First-principles data

DFT-r2SCAN run on Y8GeP3Te4 (R-3m, No. 166) finished: density of states within about 0.4 eV of the Fermi level = 0.313 states/eV per atom
DFT (LDA) run on Cu2ZnAsS4 (I-42m, No. 121), Cl(S), substituted fraction x = 1/16 finished: density of states within about 0.4 eV of the Fermi level = 0.297 states/eV per atom
SOGGA run on Be15FeCu16 (Fm-3m, No. 225) finished: density of states within about 0.4 eV of the Fermi level = 0.325 states/eV per atom, spin polarisation near the Fermi level = -20.88 %, largest spin moment on one atom = 1.773 μB
MS1 run on NaBa2Ta3O9 (P-3m1, No. 164) finished: density of states within about 0.4 eV of the Fermi level = 0.193 states/eV per atom
DFT-PBEsol run on Ge2Si2C (Cm), neutral C vacancy (site 1 of 2), 50-atom cell finished: density of states within about 0.4 eV of the Fermi level = 0.112 states/eV per atom
DFT-PBEsol run on Zr7C3N4 (Cm), F substituting for N (site 2 of 4), 1 in 12 finished: density of states within about 0.4 eV of the Fermi level = 0.265 states/eV per atom
DFT-PBEsol run on ordered LaPd2Ge1.5Si0.5 (P-4m2, No. 115), In(Pd) (site 1 of 3), substituted fraction x = 1/16 finished: density of states within about 0.4 eV of the Fermi level = 0.474 states/eV per atom
DFT-HSE06 run on In3SbSe2 (I4/mmm, No. 139), Se(Sb)⁰, 30 atoms per supercell finished: density of states within about 0.4 eV of the Fermi level = 0.274 states/eV per atom
DFT-HSE06 run on YAg6Al4 (P-6m2, No. 187), V(Al)⁰ (10-fold site), 33 atoms per supercell finished: density of states within about 0.4 eV of the Fermi level = 0.347 states/eV per atom
revTPSS run on A15 Ti3Ir (Pm-3n) finished: density of states within about 0.4 eV of the Fermi level = 1.321 states/eV per atom
DFT (LDA) run on ordered Hf0.25Zr0.75N (P-6m2, No. 187) finished: density of states within about 0.4 eV of the Fermi level = 0.268 states/eV per atom
r2SCAN+rVV10+SOC run on PdAu7 (Fm-3m, No. 225) finished: density of states within about 0.4 eV of the Fermi level = 0.296 states/eV per atom
DFT-PBEsol run on TiCo6Sn6 (P6/mmm, No. 191) finished: density of states within about 0.4 eV of the Fermi level = 1.052 states/eV per atom, spin polarisation near the Fermi level = 2.45 %, shear modulus (Hill average) = 81.42 GPa, Young's modulus (Hill average) = 208.1 GPa, elastic constant C11 = 264.6 GPa, elastic constant C12 = 94.12 GPa
DFT-r2SCAN run on Ba4ZnAl (P4/mmm, No. 123), Al(Zn)⁰, 24 atoms per supercell finished: density of states within about 0.4 eV of the Fermi level = 0.860 states/eV per atom
HSEsol run on Ti5Mo3C2N2 (C2, No. 5) finished: density of states within about 0.4 eV of the Fermi level = 0.439 states/eV per atom
DFT-HSE06 run on Zr5TaAsN5 (Cm, No. 8), near configuration finished: density of states within about 0.4 eV of the Fermi level = 0.273 states/eV per atom
DFT-PBEsol run on SrInB2O6 (R-3), Al substituting for B, 1 in 8 finished: density of states within about 0.4 eV of the Fermi level = 0.479 states/eV per atom
N12 run on SrRh2Sn2 (Cmme), Bi substituting for Sn (5-fold site), 1 in 12 finished: density of states within about 0.4 eV of the Fermi level = 0.620 states/eV per atom
DFT-r2SCAN run on ordered Si0.5Sn0.5 (P1, No. 1), N(Sn) (next to 2 Si and 2 Sn), substituted fraction x = 1/16 finished: density of states within about 0.4 eV of the Fermi level = 0.171 states/eV per atom
HSE12s run on Mg2ScZn (F-43m, No. 216), V(Zn)⁰, 32 atoms per supercell finished: density of states within about 0.4 eV of the Fermi level = 0.398 states/eV per atom
DFT-r2SCAN run on CaAuZn2Ge (I4mm, No. 107), Ge(Au)⁰, 25 atoms per supercell finished: density of states within about 0.4 eV of the Fermi level = 0.289 states/eV per atom
r2SCAN+D3(BJ)-ATM run on Hf2Zr2MoC5 (R3m, No. 160), Mo(Zr)⁰ (site 2 of 2), 30 atoms per supercell finished: density of states within about 0.4 eV of the Fermi level = 0.264 states/eV per atom
DFT-PBEsol run on orthorhombic platinum monosilicide (Pnma, No. 62), Bi(Pt), substituted fraction x = 1/16 finished: density of states within about 0.4 eV of the Fermi level = 0.317 states/eV per atom
AM05 run on TiWP2 (P-3m1, No. 164), Mo(W), substituted fraction x = 1/9 finished: density of states within about 0.4 eV of the Fermi level = 0.474 states/eV per atom
BEEF-vdW run on Sr4Pd2LiCuAs4 (Imm2, No. 44) finished: density of states within about 0.4 eV of the Fermi level = 0.392 states/eV per atom
DFT-PBEsol run on ordered Zr0.5Ti0.5PdCuIn (P-4m2, No. 115), Pb(In) (14-fold site), substituted fraction x = 1/8 finished: density of states within about 0.4 eV of the Fermi level = 0.416 states/eV per atom
HSE12 run on ordered Sn0.25Si0.75 (P3m1, No. 156), V(Sn)⁰ (site 2 of 3), 36 atoms per supercell finished: density of states within about 0.4 eV of the Fermi level = 0.154 states/eV per atom
MS-PBEl run on Bi2Pd (Pa-3, No. 205), Sn(Bi), substituted fraction x = 1/16 finished: density of states within about 0.4 eV of the Fermi level = 0.479 states/eV per atom
DFT-PBEsol run on corundum-type titanium sesquioxide, Mg(Ti), substituted fraction x = 1/16 finished: density of states within about 0.4 eV of the Fermi level = 0.491 states/eV per atom
WC run on Co21B6Ge2 (Fm-3m, No. 225), Pt(Co) (next to 12 Co), substituted fraction x = 1/21 finished: density of states within about 0.4 eV of the Fermi level = 1.132 states/eV per atom, spin polarisation near the Fermi level = -25.55 %, net spin moment of the cell = 15.24 μB, largest spin moment on one atom = 1.057 μB
r2SCAN+SOC run on La4RuCu3 (Pmm2), Au substituting for Cu (next to 7 La and 2 Ru), 1 in 12 finished: density of states within about 0.4 eV of the Fermi level = 0.789 states/eV per atom
DFT (LDA) run on Sc10FeRu (P-1) finished: density of states within about 0.4 eV of the Fermi level = 1.263 states/eV per atom